DFT results

MACE-MPA-0 (machine-learned potential) gives tellurium on the arsenic site in ordered AlP<sub>0.5</sub>As<sub>0.5</sub> (P3m1) (1 in 9) a ΔE<sub>sub</sub> of 0.15 eV. SevenNet-0 (machine-learned potential) predicts that a C<sub>2</sub>HfNb(110) slab (P4/mmm) (4.5 Å film) has an E<sub>surf</sub> of 1.49 J m⁻². r2SCAN gives sulfur on the nitrogen site in ordered Sc<sub>0.5</sub>Al<sub>0.5</sub>N (R-3m) (1 in 14) (remark: doubtful: it includes the strain energy of another functional's geometry) a ΔE<sub>sub</sub> of 2.68 eV. PBEsol+D3(BJ) gives ordered In<sub>1.5</sub>Ga<sub>0.5</sub>O<sub>3</sub> (R3) a V/N of 11.9 Å^3/atom. HSE06 predicts that a CdTe(110) slab (7.0 Å film) has a theoretical band gap E<sub>g</sub> of 2.21 eV. When bulk CdTe (F-43m) is measured, the band gap is 1.45 eV (298 K). PET-OMat-S (machine-learned potential) predicts that a Co<sub>2</sub>Pd(001) slab (Immm) (4.0 Å film) has an E<sub>surf</sub> of 2.48 J m⁻². r²SCAN+rVV10 predicts that ordered Ga<sub>1.5</sub>Al<sub>0.5</sub>O<sub>3</sub> (R3) has a V/N of 9.3 Å^3/atom. PET-OMat-S (machine-learned potential) predicts that Al<sub>2</sub>InN<sub>4</sub>Sc (Cm) has a shear modulus (VRH average) of 87.08 GPa, an aggregate Young's modulus Y (VRH) of 218.6 GPa, a maximum phonon frequency at Γ (simulation cell) of 672.9 cm^-1, an excess enthalpy over a mechanical mixture of C2/m Sc<sub>3</sub>InN<sub>4</sub> and C2/m Al<sub>3</sub>InN<sub>4</sub> of 52.40 meV atom⁻¹, a VRH Poisson's ratio of 0.255 and a v<sub>L</sub> (polycrystal) of 7.042 km/s. PBEsol gives Cd<sub>2</sub>MgTe<sub>4</sub>Zn (I-4) (remark: doubtful) a static dielectric constant κ of 10.6. SevenNet-l3i5 (machine-learned potential) gives a FePd(11-20) slab (R-3m) (5.3 Å film) an E<sub>surf</sub> of 1.59 J m⁻². PBE predicts that a neutral tellurium vacancy in a sheet of Bi<sub>2</sub>Se<sub>2</sub>Te (35-atom cell) has a thickness between the outermost atoms of 7.364 angstrom, an average outward displacement of the defect's nearest neighbors of -0.100 angstrom and a maximum host-atom displacement of 0.152 angstrom. r2SCAN predicts that Si has a theoretical band gap E<sub>g</sub> of 0.77 eV. In experiments on Si (Fd-3m), the band gap is 1.12 eV (cubic, 298 K).